Calculated properties

| compound | symmetry | system | method | E_vac − E_F [eV] |
|---|---|---|---|---|
| Mn3Ga | I4/mmm | (100) surface | r²SCAN | 4.3 |
| MgMnO₄ | P-1, No. 2 | (001) slab | r²SCAN | 6.8 |
| BaW₄N₅ | P4/mmm, No. 123 | (001) slab | r²SCAN+rVV10 | 1.8 |
| Ni₅AlGe | P4/mmm, No. 123 | (101) slab | r²SCAN | 4.4 |
| sudburyite (PdSb) | P6₃/mmc, No. 194 | (10-10) slab | r²SCAN+rVV10 | 4.7 |
| KPtGa₂ | P2₁/c, No. 14 | (100) slab | r²SCAN+rVV10 | 2.6 |
| Sc₅Bi₃ | P6₃/mcm, No. 193 | (11-22) slab | r²SCAN+rVV10 | 3.5 |
| Fe5Al6 | Immm | (114) surface | r²SCAN | 4.3 |
| NaTh₂S₃ | P-3m1, No. 164 | (01-14) slab | r²SCAN | 2.3 |
| Zr4PbO2 | P63/mmc | (10-13) surface | r²SCAN | 3.5 |
| Mg3In4 | I4/mmm | (110) surface | r²SCAN+rVV10 | 4.0 |
| BaZr₂N₃ | P-3m1, No. 164 | (01-12) slab | r²SCAN | 1.6 |
| Sc₂MnRh | Fm-3m, No. 225 | (110) slab | r²SCAN | 3.8 |
| AgPt₂O₆ | P4₂/mnm, No. 136 | (110) slab | r²SCAN | 7.0 |
| Ta₃AlC | Cmcm, No. 63 | (010) slab | r²SCAN | 4.3 |
| Ti₄N₅ | I4/m, No. 87 | (130) slab | GGA-PBEsol | 3.9 |
| LiRhAl2 | R-3m | (0001) surface | r²SCAN | 3.4 |
| CuAsTe | Pnma, No. 62 | (011) slab | r²SCAN | 5.0 |
| ScNi₃Cu₂ | P2₁3, No. 198 | (210) slab | r²SCAN | 4.0 |
| Cs2AuH2 | I4/mmm | (001) surface | r²SCAN+rVV10 | 2.2 |
| PtAlSn | F-43m, No. 216 | (100) slab | GGA-PBEsol | 4.5 |
| Fe₅Co₆Si | Immm, No. 71 | (123) slab | r²SCAN | 4.9 |
| HfCoGe | Pnma | (101) surface | r²SCAN | 3.7 |
| Ni₇AlP | Pmmm, No. 47 | (101) slab, non-spin-polarized | LDA | 4.9 |